Calculated properties

ordered Hf0.5Zr0.5O2 in Pc, Y_Zr–C_O center, polar orthorhombic phase, Hf and Zr in alternate (001) planes, charge 0, spin 1/2, on the O site with 2 Hf and 1 Zr at a mean 2.11 Å, about C1 symmetry, nucleus: Hf with 6 O at 2.09 to 2.38 Å and 1 C at 2.21 Å, 2.21 Å from the atom with the most spin by HSE06 hybrid DFT (remark: this charge is never the stable one) => net spin within the atom's Voronoi cell 0.064 electrons, s-projected spin magnetization within the atom's PAW sphere 0.002 electrons, Np↑ − Np↓ in the atom's PAW sphere 0.005 electrons, d-orbital spin population in the atom's PAW sphere 0.049 electrons
zircon-type hafnium orthosilicate, N_O–N_O center, charge +1, spin 1/2, about C1 symmetry, nucleus: Si with 3 O at 1.60 to 1.61 Å and 1 N at 1.78 Å, 1.78 Å from the atom with the most spin by DD-PBE0 on HSE06 geometries (remark: a lower, rearranged state exists) => net spin within the atom's Voronoi cell 0.010 electrons
baddeleyite-type hafnium dioxide, Ti_Hf–Ba_Hf center, charge -1, spin 1/2, about C1 symmetry, nucleus: Hf with 7 O at 1.98 to 2.31 Å, 2.23 Å from the atom with the most spin by PBEsol on HSE06 geometries (remark: this charge is never the stable one) => net spin within the atom's Voronoi cell -0.009 electrons
diamond cubic silicon, Mn_i–Ga_Si center, charge +1, spin 5/2, about C3v symmetry, nucleus: Si with 3 Si at 2.35 to 2.40 Å, 1 Ga at 2.49 Å and 1 Mn at 2.71 Å, 2.71 Å from the atom with the most spin, mean of 3 alike by HSE06 hybrid DFT => net spin within the atom's Voronoi cell 0.053 electrons, s-projected spin magnetization within the atom's PAW sphere 0.003 electrons, Np↑ − Np↓ in the atom's PAW sphere 0.018 electrons, d-orbital spin population in the atom's PAW sphere 0.001 electrons
4H-silicon carbide in P63mc, Ti_Si–C_Si center, 4H polytype, charge -1, spin 1/2, on the quasi-cubic site of Si and the quasi-cubic site of Si, about C1 symmetry, nucleus: Si with 4 C at 1.83 to 1.90 Å, 3.03 Å from the atom with the most spin by DD-PBE0 on HSE06 geometries => net spin within the atom's Voronoi cell 0.011 electrons
diamond (carbon), W_C defect, charge +1, spin 1/2, about D2d symmetry, nucleus: C with 4 C at 1.54 to 1.56 Å, 2.96 Å from the atom with the most spin, mean of 8 alike by r2SCAN on HSE06 geometries => net spin within the atom's Voronoi cell 0.002 electrons
alpha-aluminium oxide, Cr_Al defect, charge +1, spin 1, about C1 symmetry, nucleus: Cr with 6 O at 1.84 to 1.96 Å, part of the defect and with the most spin by HSE06 hybrid DFT => net spin within the atom's Voronoi cell 1.950 electrons, s-projected spin magnetization within the atom's PAW sphere 0.016 electrons, Np↑ − Np↓ in the atom's PAW sphere 0.023 electrons, d-orbital spin population in the atom's PAW sphere 1.938 electrons
zinc blende gallium(III) arsenide in F-43m, Pd_Ga defect, charge 0, spin 3/2, about Td symmetry, nucleus: Ga with 4 As at 2.45 to 2.46 Å, 3.99 Å from the atom with the most spin, mean of 12 alike by PBEsol on HSE06 geometries (remark: the ground state is unsure) => net spin within the atom's Voronoi cell 0.026 electrons
wurtzite aluminum nitride, Y_Al–Y_Al center, charge -1, spin 1/2, about Cs symmetry, nucleus: Y with 5 N at 2.15 to 3.03 Å, part of the defect and with the most spin, mean of 2 alike by HSE06 hybrid DFT => net spin within the atom's Voronoi cell 0.238 electrons, s-projected spin magnetization within the atom's PAW sphere 0.011 electrons, Np↑ − Np↓ in the atom's PAW sphere 0.076 electrons, d-orbital spin population in the atom's PAW sphere 0.139 electrons, f-orbital spin population in the atom's PAW sphere 0.011 electrons
low quartz (silicon dioxide), K_i–C_O center, charge +1, spin 1, about C1 symmetry, nucleus: Si with 4 O at 1.61 to 1.62 Å, 4.32 Å from the atom with the most spin by HSE06 hybrid DFT => net spin within the atom's Voronoi cell 0.003 electrons, s-projected spin magnetization within the atom's PAW sphere 0.001 electrons, Np↑ − Np↓ in the atom's PAW sphere 0.001 electrons, d-orbital spin population in the atom's PAW sphere 0.001 electrons
cubic yttrium(III) oxide in Ia-3, V_O–Si_Y center, charge +2, spin 1/2, on the Y site with 6 O at a mean 2.28 Å, about C1 symmetry, nucleus: Y with 5 O at 2.19 to 2.41 Å, 4.08 Å from the atom with the most spin by DD-PBE0 on HSE06 geometries => net spin within the atom's Voronoi cell 0.226 electrons
monoclinic zirconium oxide in P21/c, Cd_Zr defect, charge -1, spin 1/2, about C1 symmetry, nucleus: Cd with 7 O at 2.16 to 2.48 Å, part of the defect, 2.48 Å from the atom with the most spin by PBEsol on HSE06 geometries (remark: this charge is never the stable one) => net spin within the atom's Voronoi cell 0.031 electrons
zinc-blende InP in F-43m, P on In's site next to P on In's site, charge -1, spin 1/2, about C1 symmetry, nucleus: In with 4 P at 2.55 to 2.57 Å, 3.74 Å from the atom with the most spin by DD-PBE0 on HSE06 geometries (remark: this charge is never the stable one) => net spin within the atom's Voronoi cell 0.025 electrons
zinc blende Si0.5Ge0.5 in F-43m, Mn_Si defect, an ordered alloy, charge -1, spin 2, about Cs symmetry, nucleus: Si with 4 Ge at 2.37 to 2.41 Å, 3.95 Å from the atom with the most spin, mean of 2 alike by HSE06 hybrid DFT (remark: may be spin-contaminated) => net spin within the atom's Voronoi cell 0.011 electrons, s-projected spin magnetization within the atom's PAW sphere 0.002 electrons, Np↑ − Np↓ in the atom's PAW sphere 0.002 electrons, d-orbital spin population in the atom's PAW sphere 0.001 electrons
zinc blende gallium(III) phosphide in F-43m, Te_P–O_P center, charge +1, spin 1/2, about C1 symmetry, nucleus: Ga with 4 P at 2.36 Å, 3.87 Å from the atom with the most spin, the higher in isotropic coupling's size of 2 such by HSE06 hybrid DFT (remark: this charge is never the stable one) => net spin within the atom's Voronoi cell 0.022 electrons, s-projected spin magnetization within the atom's PAW sphere 0.007 electrons, Np↑ − Np↓ in the atom's PAW sphere 0.009 electrons, d-orbital spin population in the atom's PAW sphere 0.004 electrons
hexagonal gallium(III) nitride, Mn_Ga–Cd_Ga center, charge -1, spin 2, about Cs symmetry, nucleus: Ga with 4 N at 1.95 Å, 3.18 Å from the atom with the most spin, mean of 2 alike by HSE06 hybrid DFT => net spin within the atom's Voronoi cell 0.004 electrons, s-projected spin magnetization within the atom's PAW sphere 0.002 electrons, Np↑ − Np↓ in the atom's PAW sphere 0.002 electrons